First-principles data

monoclinic HfO₂(001) (aminated, bridging NH₂: 3.8 nm⁻², bridging OH: 3.8 nm⁻²), reaction MoF6 → MoF5* + F*, simulation cell cross-section 1.06 nm² by r2SCAN+rVV10 (remark: this method missed its lab check on barriers; other bonds change too; the slab has a lower form) -> ΔE_TS (vs. separated reactants) -1.25 eV
bare copper(111), reaction Ru(tmm)(CO)3 → Ru(tmm)(CO)2* + CO* (Ru(tmm)(CO)3 = tricarbonyl(trimethylenemethane)ruthenium) at a full inhibitor layer of p-toluidine (bound by toluidine → C7H8N* + ½ H2; 4.0 per nm²), simulation cell cross-section 1.48 nm² by r2SCAN+rVV10 (remark: a surface atom is drawn up, over an unknown barrier; an unconfirmed saddle; the inhibitors move aside, over an unknown barrier) -> Bader charge of the reacting Ru atom at the transition state 0.80 e, Bader charge of the reacting C atom at the transition state 0.76 e
H-covered Si₀.₅Ge₀.₅(100)-(2×1) in which both atoms of every dimer carry one H each, reaction GeCl4 → GeCl3* + Cl*, simulation cell cross-section 1.22 nm² by ωB97M-V//r2SCAN+rVV10 (remark: r2SCAN+rVV10 missed its lab check on barriers; one random arrangement of the alloy; other bonds change too) -> transition-state energy relative to the adsorbed state 1.93 eV, ΔE_TS (vs. separated reactants) 1.47 eV
TiN (100), bare, reaction ZnEt2 → ZnEt* + Et* (ZnEt2 = diethylzinc) at a full inhibitor layer of aniline (bound by aniline → C6H6N* + ½ H2; 4.5 per nm²), 1.78 nm² supercell, gas pressure 10 Pa by transition-state theory on rev-vdW-DF2//r2SCAN+rVV10 (remark: not checked against measurements; the product can fall back, so it assumes a further step that takes 1 s; with estimated vibrations) -> log10 of the net rate per site in s⁻¹ at 150 °C, ignoring competing reactions -33.1, log10 of the net rate per site in s⁻¹ at 250 °C, ignoring competing reactions -29.4, log10 of the net rate per site in s⁻¹ at 350 °C, ignoring competing reactions -26.8